Q: What does AM05 give for the (0001) surface of NaBi3 in P63/mmc (5.6 Å film)?
A: The calculated bandgap is 0.0 eV.

Q: What does PBE+D3 give for the (100) face of monoclinic Mg5CdO6 in C2/m, monoclinic (4.6 Å thick film)?
A: The workfunction is 4.0 eV.

Task: estimate the PBE result for the (11-20) face of 2H delafossite copper indium oxide (4.9 Å thick film).
Answer: calculated minimum direct band gap 0.294 eV

Task: estimate the PBEsol result for the (110) face of cubic CsKS in F-43m, cubic (10.9 Å thick film).
Answer: VBM depth below vacuum 3.2 eV

Q: What does r²SCAN give for the (11-20) face of rhombohedral NiCu3 in R-3m, rhombohedral (6.2 Å thick film) (remark: doubtful: it includes the strain energy of another functional's geometry)?
A: The surface energy is 2.0 J m-2.

Task: estimate the LDA result for the (111) face of cubic diiridium phosphide in Fm-3m, cubic (12.9 Å thick film) (remark: doubtful: it includes the strain energy of another functional's geometry).
Answer: surface energy 2.7 J m-2

Task: estimate the CHGNet 0.3.0 (machine-learned potential) result for the (10-10) face of hexagonal TiCoSi in P-62m, hexagonal (10.3 Å thick film).
Answer: surface energy 1.7 J m-2

Task: estimate the PET-OMat-S (machine-learned potential) result for a Ga(Zn) center (site 1 of 2) in rhombohedral Zn2HfSnO6 in R3, rhombohedral (1 out of 8).
Answer: energy of substitution -0.2 eV

Task: estimate the PBEsol result for Cu2ZrWO6 in R-3.
Answer: atomic volume 11 Å^3/atom

Q: What does PBE+D3(BJ) give for triclinic diphosphorus trisulfide in P-1, triclinic?
A: The atomic volume is 22 Å^3/atom.

Task: estimate the PBE result for a (001)-cut slab of tantalum disilicide (thickness ≈ 9 Å, Zr substituted for the outermost Ta).
Answer: calculated bandgap 0.0 eV

Task: estimate the PBE result for the (010) surface of Nb2AsP in Imm2 (6.8 Å film) (remark: doubtful: it includes the strain energy of another functional's geometry).
Answer: surface energy 2.3 J m-2